Calculated properties

[HISS] Si_2O≡Si dangling bond near the interface in Si(001)/SiO2/HfO2, 0.5 Å into the Si from interface 4, the lower (001) face of Si against SiO2, total charge 0, reaction: Si• + H2 → Si-H + H (remark: one path at one site in one model; the released atom ends up bonded, not free; the same calculation in HSE06 missed its lab check): energy of the initial state relative to the neutral dangling bond alone and H2 in the gas = -0.15 eV, energy of the transition state relative to the neutral dangling bond alone and H2 in the gas = 0.86 eV, reaction energy from separated reactants to separated products = 0.82 eV
[rev-vdW-DF2] dissociation of adsorbed Ni(cyclo[C(CHCH3)CHCHCHCH]) into Ni* and cyclo[C(CHCH3)CHCHCHCH]* on Ni(111): Ni-C distance in the transition state (breaking bond) = 2.59 Å, magnitude of the transition state's imaginary frequency (rigid slab) = 62 cm-1, net Bader charge on the adsorbate in the transition state = -0.35 e, zero-point correction to the forward barrier = 0.00 eV
[r2SCAN] interstitial N at the Si-terminated CoSi2(111)/Si-terminated 3C-SiC(111) coincidence interface, ground-state interstitial site, one solute per 1.10 nm² of interface, 9:13 surface-cell match, rotation angle 13.9°, SiC under 1.5% and 1.5% in-plane strain (remark: not checked against measurements; an idealized interface, with no sites tried inside the SiC): segregation energy from an interstitial site in bulk CoSi2 (negative if bound) = -2.27 eV
[r2SCAN+rVV10] bare W(110) surface, reaction Hf(MeCp)2Me(OMe) → C14H19HfO* + H* (by C-H scission; Hf(MeCp)2Me(OMe) = methoxo(methyl)bis(methylcyclopentadienyl)hafnium) at a full inhibitor layer of ethanol (bound by EtOH → C2H5O* + ½ H2; 6.7 per nm²), 1.48 nm² supercell (remark: not checked against measurements; a product has no bond to the surface, and might desorb; the inhibitors move aside, over an unknown barrier): reaction energy (from the separated reactants to the adsorbed products) = 0.64 eV
[PBEsol on rescaled r2SCAN geometries] scandium trialuminide (space group Pm-3m, #221), substrate-free layer, 1.18 nm thick, parallel to the (111) plane, slab of 5 atomic layers, ordered F adlayer (3.5 atoms/nm²) on the top surface (remark: not checked against measurements): adsorption energy per F atom (against ½ F2, negative if bound, without zero-point energy) = -4.39 eV
[ωB97M-V//r2SCAN+rVV10] amorphous SiO2 with 4.1 OH per nm², etch step (*O)3SiF + HCl(g) → (*O)2SiClF + *OH (HCl breaking the Si-O back bond), at a site where one Si atom starts bonded to F at 1.59, O at 1.60, O at 1.63, O at 1.63 Å, 1.45 nm² cell (remark: not checked against measurements; one patch of a glass that a learned potential made; one site of one small amorphous model; the reference surface relaxed to a lower form; the surface is metastable, as it has a lower form): adsorption energy before reaction (negative if bound) = -0.37 eV, reaction energy (from the separated reactants to the product) = -0.51 eV, reaction energy (from the separated reactants to the product, at the best site found) = -1.08 eV
[PBEsol] rhodium metal (space group Fm-3m, #225), interstitial P (remark: not checked against measurements): formation energy relative to that of P's most stable site = 1.37 eV
[HSE06 ΔSCF on r2SCAN+rVV10 geometries] Si(100)-(2×1), with one OH and one H on each dimer, and every OH on the same side of the row, C atom (in C5H9N2, which has no bond to the surface; bonded to 3 H and N; C-N 1.46 Å) of reacted 1,3-dimethylimidazol-2-ylidene (turned into C5H9N2 (with H from the slab, with no bond to the surface)), coverage 0.85 per nm² (remark: other products may be lower): core-level C 1s binding energy (from the vacuum level of the adsorbate-free surface, calibrated to one measured line) = 291.48 eV
[r2SCAN+rVV10] freestanding HfO2 membrane with (-111) faces and 5 cation layers, derived from the monoclinic P21/c polymorph, O-to-N exchange at 3:2, 1× per face per 44 Å² cell (remark: not checked against measurements): mean cation Bader charge in cation layer 1 (counted from the surface, mean of both faces) = 2.51 e, mean cation Bader charge in cation layer 2 (counted from the surface, mean of both faces) = 2.65 e, mean cation Bader charge in cation layer 3 (counted from the surface, mean of both faces) = 2.66 e
[r2SCAN+rVV10] Ta/N co-substituted polar orthorhombic HfO2, Ta at 6.25% of the cation sublattice and N at 3.12% of the anion sublattice, σ = 0, single SQS configuration, Hf30Ta2O62N2: density = 10.590 g/cm³, effective polar phonon frequency = 312 cm-1
[PBEsol] cobalt (space group Fm-3m, #225), freestanding [100]-oriented nanowire, 0.48 nm in diameter,, 6 atoms per period: largest atomic magnetic moment = 1.88 μB, lowest atomic magnetic moment (negative if opposed to the largest) = 1.74 μB, net sum of the atomic magnetic moments (per 6-atom cell) = 11.00 μB
[r2SCAN-D4/SMD//B3LYP-D4] wet-etch step in which aqueous OH⁻ breaks the Si-H bond of the silicon model cluster Si(SiH3)2F-H, 3 additional explicit water molecules, 1 M etchant, associative mechanism (remark: this method missed its lab check; the change with temperature is unreliable): log10 of the Eyring rate per bond in s⁻¹ (80 °C, 1 mol/L of etchant) = 6.5
[HSE06] cubic Y2O3 (space group Ia-3), Si on Y's site next to interstitial H, in its lowest form at each charge (remark: not checked against measurements): relaxation volume (charge +2, Fermi level at the valence band top) = -8.7 Å³, relaxation volume (charge +2, Fermi level at the conduction band bottom) = 0.6 Å³, slope of the formation energy with tensile biaxial strain in the (001) plane (charge +2, Fermi level at the valence band top, minimum over orientations) = 38 meV/%, slope of the formation energy with tensile biaxial strain in the (001) plane (charge +2, Fermi level at the valence band top, maximum over orientations) = 117 meV/%, slope of the formation energy with tensile strain under uniaxial stress along [110] (charge +2, Fermi level at the valence band top, minimum over orientations) = 0 meV/%, slope of the formation energy with tensile strain under uniaxial stress along [110] (charge +2, Fermi level at the valence band top, maximum over orientations) = 66 meV/%
[LDA] B-substituted wurtzite GaN (8.33% cation-site substitution), σ = 0, single SQS configuration, Ga44B4N48 (remark: not checked against measurements): longitudinal sound speed along c at open circuit = 8.32 km/s
[rev-vdW-DF2] solid Hf(C12H14NO)2(NMe2)2 (C12H14NO has SMILES CC([O-])=CC(C)=Nc1ccc(C)cc1), molecular solid, space group: P21/c, formula units per primitive cell: 4 (remark: this method missed its lab check on differences between like compounds; this functional's sublimation energies depend on the pseudopotentials): static sublimation energy (no vibrations) = 165.9 kJ/mol, sublimation enthalpy at 298 K (estimated as the static energy minus 2RT) = 160.9 kJ/mol, energy to separate the crystal into unrelaxed molecules = 179.3 kJ/mol, energy change of a free molecule on relaxing from its shape in the crystal = -13.5 kJ/mol
[r2SCAN-D4/SMD//B3LYP-D4] SiF-Si + HF2⁻ reaction in water (Si–Si cleavage, (111)-like corner of the H-capped Si10 cage), 3 additional explicit water molecules, 1 M etchant, associative mechanism (remark: this method missed its lab check): Gibbs energy of the reactant complex relative to the separated reactants (25 °C) = 29.1 kJ/mol, Gibbs energy of the first transition state relative to the separated reactants (Si-F forms, 25 °C) = 42.7 kJ/mol, Gibbs energy of the first intermediate relative to the separated reactants (adduct, 25 °C) = 32.6 kJ/mol, Gibbs energy of the second intermediate relative to the separated reactants (with the bond broken and a new group on the center, 25 °C) = 63.7 kJ/mol, Gibbs energy of the third transition state relative to the separated reactants (2 H transfers, 25 °C) = 74.6 kJ/mol, Gibbs energy of the product complex relative to the separated reactants (25 °C) = -73.0 kJ/mol
[HSE06//r2SCAN+rVV10] initially bare Ge(100), with buckled dimers (p(2×2)), after adsorbing 9.4 F per nm², reaction 1/2 F2(g) → F(surface), 1.28 nm² cell (remark: r2SCAN+rVV10 missed its lab check on metals; a rebuilt layer, which a real surface needn't reach): mean reaction energy (from zero up to this coverage) = -3.50 eV, mean reaction energy (from 7.8 per nm² up to this coverage) = -3.29 eV
[harmonic transition-state theory on optB88-vdW//rev-vdW-DF2] surface step SiH4* + F* → SiH3* + HF* on an Mo(110) slab carrying 7.1 preadsorbed F atoms per nm², surface cell area 1.12 nm² (remark: the same calculation in rev-vdW-DF2 missed its lab check on clean surfaces' barriers; the layer rearranges into a higher form than its reference, and a lower one may exist; an adsorbed state may be short-lived; it may split as it lands; only an estimate, as no saddle converged): log10 of the forward rate constant in s⁻¹ (200 °C, per site at unit coverages) = -1.1, log10 of the forward rate constant in s⁻¹ (300 °C, per site at unit coverages) = 1.4, log10 of the forward rate constant in s⁻¹ (400 °C, per site at unit coverages) = 3.2
[HISS + one-dimensional multiphonon theory with HSE06 coupling] monoclinic zirconium dioxide (space group P21/c, #14), interstitial H, net spin moment: 1 μB for charge 0, 0 μB for charge -1, metastable defect configuration for charge -1 (remark: one charge is never the lowest (negative U); a lower electronic state was found; near or past the s-wave limit, so it only shows fast capture; such values missed their lab check badly, and real capture can be far faster): direct multiphonon capture cross-section at 300 K (electron capture at charge 0) = 5.6e-16 cm²
[PBE0-D3(BJ)//ωB97X-D3(BJ)] the gas-phase dissociative electron attachment e⁻ + NbF3Cl2 → NbF3Cl + Cl⁻ (remark: not checked against measurements): thermochemical threshold energy at 0 K = -0.10 eV
[r2SCAN+rVV10] polar o-HfO2 with 6.25% of the cations replaced by Lu and 1.56% of the O sites left vacant as compensation, σ = 0, one Hf30Lu2O63 SQS supercell, coherent polarization reversal with polar/spacer layer exchange (remark: another path to the same state is lower): volume per cation site (at the transition state) = 35.48 Å³, calculated band gap (at the transition state) = 4.02 eV
[PBEsol on HSE06 geometries] HfZrO4 (space group Pc), Cu on Hf's site, polar orthorhombic phase, Hf and Zr in alternate (001) planes, charge +1, spin 2, about C1 symmetry, nucleus: Hf with 7 O at 2.09 to 2.21 Å, 3.82 Å from the atom with the most spin (remark: this charge is never the stable one; a lower, rearranged state exists; not a gapped ground state in this method): net spin on the atom (in its Voronoi cell) = -0.007 electrons
[r2SCAN+rVV10] B2H6 adsorbate on 4H-SiC(0001) with a complete Si–H termination layer, undissociated, 1.02 molecules/nm²: shortest nonbonded distance from adsorbate B to surface H = 2.94 Å, largest change in B-H bond length on adsorption = 0.002 Å
[LAK on r2SCAN geometries] low-density a-InGaZnO4 (ρ = 5.53 g/cm³), Ga atom (bonded to 4 O; 2.26 Å from the defect) at interstitial H (charge -1; as a hydroxyl; nearest metals Ga at 2.3 Å, Zn at 2.4 Å, Zn at 2.7 Å, Ga at 2.8 Å and In at 2.9 Å) (remark: such values missed their lab check; a learned potential made the glass; metals trap two of the electrons, and in HSE06 such forms are almost never as stable as charge +1): quadrupole coupling C_Q of ⁷¹Ga = 21.5 MHz